| formula | space group | system | functional | remark | result |
|---|---|---|---|---|---|
| cubic yttrium(III) oxide | Ia3̄, #206 | Al replacing Y next to Zr replacing Y, charge -1, on the Y site with 6 O at 2.25 to 2.33 Å, atom: Al with 3 O at 1.82 to 1.86 Å and 2 Y at 2.98 to 2.99 Å, part of the defect | r²SCAN ΔSCF | such values missed their lab check, which had only other elements | Al 2p BE shift referenced to the aluminum-on-yttrium defect with charge 0 -1.62 eV; initial-state Al 2p binding-energy shift with respect to the Al_Y defect with charge 0 -1.08 eV; final-state screening term in ΔE_B(Al 2p) relative to Al_Y(q = 0) -0.54 eV |
| α-quartz germanium oxide | - | Al replacing Ge next to P replacing Ge, charge 0, atom: Al with 4 O at 1.72 to 1.81 Å, part of the defect | PBEsol ΔSCF on r²SCAN geometries | such values missed their lab check, which had only other elements | Al 2p BE shift referenced to the aluminum-on-germanium defect with charge -1 1.06 eV |
| a-HfO₂/a-Al₂O₃ stack | - | Al atom (bonded to 3 O at 1.78 to 1.89 Å and 1 Hf at 3.10 Å; 1.4 Å from the defect's centre; at the interface) at an O vacancy (charge 0; 0.1 Å into the amorphous Al2O3 from the interface) in a stack | HSE06 ΔSCF | atoms' shifts narrowly missed their lab check; one small model of the interface; a lower structure may be missing; the frozen core made Al's shifts 12% off in test molecules | Al 2p core-level shift relative to the same atom in the defect-free structure -0.95 eV |
| HfSiO4 | I41/amd | Al on Si's site next to Al on Si's site, charge 0, atom: Al with 4 O at 1.70 to 1.86 Å, part of the defect | PBEsol ΔSCF on r²SCAN geometries | such values missed their lab check, which had only other elements | Al 2p BE shift referenced to the aluminum-on-silicon defect with charge -1 0.98 eV |
| zinc-blende ZnSe | - | Al replacing Zn next to In replacing Zn, charge 0, atom: Al with 4 Se at 2.45 to 2.58 Å and 1 In at 2.76 Å, part of the defect | HSE06 ΔSCF on r²SCAN geometries | such values missed their lab check, which had only other elements | Al 2p BE shift referenced to the aluminum-on-zinc defect with charge +1 -0.79 eV |
| a-Al₂O₃/a-InGaZnO₄ stack | - | Al atom (bonded to 4 O at 1.70 to 1.84 Å; 3.0 Å from the defect's centre; 1.9 Å into the amorphous Al2O3 from the interface) at an O vacancy with added S (charge +2; 0.7 Å into the amorphous InGaZnO4 from the interface) in a stack | HSE06 ΔSCF | atoms' shifts narrowly missed their lab check; one small model of the interface; includes a wider rearrangement of the stack; atoms move off their sites; the frozen core made Al's shifts 12% off in test molecules | Al 2p core-electron binding energy shift (ΔCEBE), zeroed at the interior average of the amorphous Al₂O₃ film without the defect 0.58 eV |
| amorphous Al₂O₃ on the (2̄01) surface of β-Ga₂O₃ | - | Al atom (bonded to 5 O at 1.80 to 1.90 Å; 3.4 Å from the defect's centre; 4.0 Å into the amorphous Al2O3 from the interface) at an O vacancy (charge 0; 1.9 Å into the amorphous Al2O3 from the interface) in a stack | r²SCAN ΔSCF on HSE06 geometries | atoms' shifts narrowly missed their lab check; one small model of the interface; the glass has partly ordered; the frozen core made Al's shifts 12% off in test molecules | Al 2p core-level shift relative to the same atom in the defect-free structure -0.10 eV |
| rhombohedral lanthanum aluminum oxide | R3̄c, #167 | H at an interstitial site next to H at an interstitial site, charge +2, atom: Al with 6 O at 1.82 to 2.03 Å, 2.0 Å from the defect | HSE06 ΔSCF on r²SCAN geometries | such values missed their lab check, which had only other elements | change in aluminum 2p binding energy from its perfect-crystal value 0.50 eV |
| Al₂O₃ film on the Al₀.₂₅Ga₀.₇₅N(0001) substrate | - | Al atom (bonded to 3 N at 1.87 to 1.93 Å; 1.9 Å from the defect's centre; 3.5 Å into the Al0.25Ga0.75N from the interface at the Ga face (0001) of Al0.25Ga0.75N) at an N vacancy (charge 0; spin moment 1 μB; 4.0 Å into the Al0.25Ga0.75N from the interface at the Ga face (0001) of Al0.25Ga0.75N) in a stack | r²SCAN ΔSCF on HSE06 geometries | atoms' shifts narrowly missed their lab check; one small model of the interface; the glass has partly ordered; the mean of any spin-split line; includes a move of the unpaired electrons, which photoemission may not show; the frozen core made Al's shifts 12% off in test molecules | Al 2p core-level shift relative to the same atom in the defect-free structure 0.00 eV |